Computed values

[PBEsol] Nb3W2 (R-3m): softest optical mode frequency at q = 0 (negative if unstable) = 145.1 cm-1
[HSE06] CaAl2Ge2O8 (P-3) (remark: doubtful: it includes the strain energy of another functional's geometry): enthalpy of formation = -2.59 eV/atom
[HSE06] ordered Ge0.625Sn0.375 (R3m): cell volume per atom = 27.4 Å^3/atom
[PBEsol] GaCd2CuSe4 (I-4), (110) biaxial strain, ε = -2.4%: softest optical mode frequency at q = 0 (negative if unstable) = 41.93 cm-1
[HSE06] BeHg4Se2Te3 (Imm2): computed VBM–CBM gap = 0.19 eV
[HSE06] Ga2Ir2La (I4/mmm): density of states within about 0.2 eV of the Fermi energy = 0.365 states/eV per atom, Voigt–Reuss–Hill shear modulus = 65.92 GPa, Young's modulus (Voigt–Reuss–Hill average) = 168.4 GPa, c11 = 226.7 GPa, c12 = 92.54 GPa, c13 = 79.26 GPa
[PBEsol] LaAcCs2Se4 (P2/m): enthalpy of formation = -1.79 eV/atom
[mTASK] In2Si2O7 (C2/m): computed VBM–CBM gap = 5.01 eV
[r2SCAN] GaCu2BaS4 (I-42m): a-axis length = 6.406 angstrom, lattice parameter c = 8.226 angstrom, theoretical density = 4.549 g/cm³, average distance from each atom to its closest neighbor = 2.410 angstrom
[PET-OMAD-S (machine-learned potential)] Mg2TaN3 (Cmc21): incompressibility = 125 GPa
[PBEsol] ordered MgS0.5Se0.5 (P-4m2), under biaxial strain of +1.5% in the (100) plane, other dimensions fixed: computed VBM–CBM gap = 2.54 eV
[v2-sregTM] ZnNiPtAg (I-4m2), constrained to the MgPtNiZn lattice: density of states within about 0.2 eV of the Fermi energy = 0.496 states/eV per atom, ⟨v_F⟩ = 5.520 10⁵ m/s, largest local spin magnetic moment μ_spin = 0.000 μ_B
[MACE-MPA-0 (machine-learned potential)] NbMoRhAl5 (Pmm2): Voigt–Reuss–Hill shear modulus = 60.97 GPa, Young's modulus (Voigt–Reuss–Hill average) = 161.7 GPa, ν (Hill average) = 0.326, polycrystalline longitudinal sound velocity = 6.343 km s⁻¹, transverse sound velocity v_t of the polycrystalline aggregate = 3.222 km s⁻¹, elastic-constant Debye temperature T_D = 435.2 K
[HSE06] Cu2LiSbS4 (I-42m), constrained to the LiCu2BiS4 lattice (remark: without LO-TO splitting): highest Γ-point phonon frequency = 351 cm-1
[PBEsol] SrZrO3 (Pnma), +2% biaxial strain in the (001) plane, other dimensions held (remark: without LO-TO splitting): highest Γ-point phonon frequency = 740 cm-1
[PBEsol] Zn4SnSe2Te3 (R3m): theoretical density = 6.087 g/cm³, average distance from each atom to its closest neighbor = 2.611 angstrom, a-axis length = 4.113 angstrom, lattice parameter c = 51.45 angstrom, mean Zn-site bond distance (CN = 6) = 2.858 angstrom